compound; system; functional; remark; initial-state O 1s core-level binding energy shift relative to the O average in the defect-free film [eV]; O 1s binding energy shift without final-state effects, relative to the same atom in the absence of the defect [eV]
amorphous 3:1:1 indium-gallium-zinc oxide; "O atom (bonded to 2 In and 2 Ga; 2.84 Å from the defect) at an O vacancy holding one H (charge +1; as H on metal; the missing O was bonded to 3 In; nearest metals In at 2.1 Å, In at 2.1 Å, In at 2.1 Å, Ga at 3.5 Å and In at 3.8 Å)"; r2SCAN; "not checked against measurements; a learned potential made the glass; without the cell's charged background, about 0.2 eV higher per unit of positive charge; with the core hole its sign may differ"; 0.39; 0.03
amorphous InGaZnO4; "O atom (bonded to 1 In, 1 Ga and 1 Zn; 3.45 Å from the defect) at an O vacancy (charge +2; the missing O was bonded to 1 In and 3 Zn; nearest metals Zn at 2.0 Å, Zn at 2.1 Å, In at 2.3 Å, Zn at 2.6 Å and In at 3.2 Å)"; r2SCAN; "not checked against measurements; a learned potential made the glass; without the cell's charged background, about 0.2 eV higher per unit of positive charge; with the core hole its sign may differ"; -0.36; 0.07
amorphous 1:1:2 indium-gallium-zinc oxide; "O atom (bonded to 1 Ga and 2 Zn; 2.60 Å from the defect) at an O vacancy holding two H (charge 0; as two H on metals; the missing O was bonded to 2 In and 2 Zn; nearest metals Zn at 1.8 Å, In at 2.2 Å, In at 2.4 Å, Zn at 3.0 Å and Ga at 3.4 Å)"; r2SCAN; "not checked against measurements; a learned potential made the glass; with the core hole its sign may differ"; -0.45; 0.13
amorphous-phase Ga2O3; "O atom (bonded to 3 Ga; 3.60 Å from the defect) at an O vacancy holding two H (charge +2; as one H on metal and a hydroxyl; the missing O was bonded to 3 Ga; nearest metals Ga at 1.8 Å, Ga at 1.8 Å, Ga at 2.6 Å, Ga at 3.1 Å and Ga at 3.5 Å)"; r2SCAN; "not checked against measurements; a learned potential made the glass; without the cell's charged background, about 0.2 eV higher per unit of positive charge; with the core hole its sign may differ"; 0.13; 0.13
amorphous In-Ga-Zn oxide (In:Ga:Zn = 5:1:6); "O atom (bonded to 2 In and 2 Zn; 3.64 Å from the defect) (the higher in shift of 2 such) at an O vacancy holding one H (charge -1; as H on metal; the missing O was bonded to 1 In, 1 Ga and 1 Zn; nearest metals In at 1.7 Å, In at 2.0 Å, In at 2.3 Å, Zn at 2.3 Å and Zn at 3.7 Å)"; r2SCAN; "not checked against measurements; a learned potential made the glass; the structure isn't a minimum in HSE06; metals trap two of the electrons, and in HSE06 such forms are almost never as stable as charge +1; without the cell's charged background, about 0.2 eV higher per unit of positive charge; with the core hole its sign may differ"; 0.54; 0.14
amorphous In-Ga-Zn oxide (In:Ga:Zn = 4:2:3); "O atom (bonded to 3 In and 1 Zn; 3.77 Å from the defect) at an O vacancy (charge 0; the missing O was bonded to 4 In; nearest metals In at 2.2 Å, In at 2.2 Å, In at 2.4 Å, In at 2.4 Å and In at 3.1 Å)"; r2SCAN; "not checked against measurements; a learned potential made the glass; with the core hole its sign may differ"; -0.58; -0.04
amorphous-phase In2O3; "O atom (bonded to 3 In; 3.27 Å from the defect) at interstitial H (charge -1; as H on metal; nearest metals In at 1.7 Å, In at 2.0 Å, In at 3.0 Å, In at 3.1 Å and In at 3.1 Å)"; r2SCAN; "not checked against measurements; a learned potential made the glass; usually not the lowest form at this charge; includes a lasting rearrangement of the glass; without the cell's charged background, about 0.2 eV higher per unit of positive charge; with the core hole its sign may differ"; -0.38; 0.10
amorphous 5:1:3 indium-gallium-zinc oxide; "O atom (bonded to 2 In and 2 Zn; 3.02 Å from the defect) at interstitial H (charge -1; as a hydroxyl; nearest metals Zn at 2.4 Å, In at 2.5 Å, In at 2.6 Å, In at 2.9 Å and In at 3.1 Å)"; r2SCAN; "not checked against measurements; a learned potential made the glass; it may ionize in a larger cell; metals trap two of the electrons, and in HSE06 such forms are almost never as stable as charge +1; includes a lasting rearrangement of the glass; without the cell's charged background, about 0.2 eV higher per unit of positive charge; with the core hole its sign may differ"; -0.23; -0.06
amorphous In-Ga oxide (In:Ga = 1:1); "O atom (bonded to 3 Ga; 3.03 Å from the defect) at an O vacancy holding one H (charge +1; as H on metal; the missing O was bonded to 1 In and 2 Ga; nearest metals Ga at 1.8 Å, Ga at 2.2 Å, In at 2.5 Å, Ga at 2.8 Å and In at 3.6 Å)"; r2SCAN; "not checked against measurements; a learned potential made the glass; without the cell's charged background, about 0.2 eV higher per unit of positive charge; with the core hole its sign may differ"; 0.20; -0.16
amorphous 1:3:2 indium-gallium-zinc oxide; "O atom (bonded to 3 Ga; to 3 Ga and 1 Zn without the defect; 2.51 Å from the defect) at interstitial H (charge -1; as H on metal; nearest metals Zn at 1.6 Å, Ga at 1.8 Å, Zn at 2.8 Å, Zn at 2.9 Å and Ga at 2.9 Å)"; r2SCAN; "not checked against measurements; a learned potential made the glass; usually not the lowest form at this charge; without the cell's charged background, about 0.2 eV higher per unit of positive charge; with the core hole its sign may differ"; 0.20; -0.64
amorphous In-Ga oxide (In:Ga = 2:1); "O atom (bonded to 2 In and 2 Ga; 3.85 Å from the defect) at interstitial H (charge -1; as H on metal; nearest metals In at 1.8 Å, In at 2.2 Å, Ga at 2.3 Å, In at 2.6 Å and Ga at 3.5 Å)"; r2SCAN; "not checked against measurements; a learned potential made the glass; usually not the lowest form at this charge; without the cell's charged background, about 0.2 eV higher per unit of positive charge; with the core hole its sign may differ"; 0.26; -0.14
amorphous In-Ga-Zn oxide (In:Ga:Zn = 2:1:3); "O atom (bonded to 1 In, 1 Ga and 1 Zn; 3.78 Å from the defect) at an O vacancy holding one H (charge -1; as H on metal; the missing O was bonded to 2 In, 1 Ga and 1 Zn; nearest metals In at 2.1 Å, Zn at 2.1 Å, Ga at 2.1 Å, In at 2.2 Å and Zn at 3.3 Å)"; r2SCAN; "not checked against measurements; a learned potential made the glass; metals trap two of the electrons, and in HSE06 such forms are almost never as stable as charge +1; includes a lasting rearrangement of the glass; without the cell's charged background, about 0.2 eV higher per unit of positive charge; with the core hole its sign may differ"; -0.20; 0.01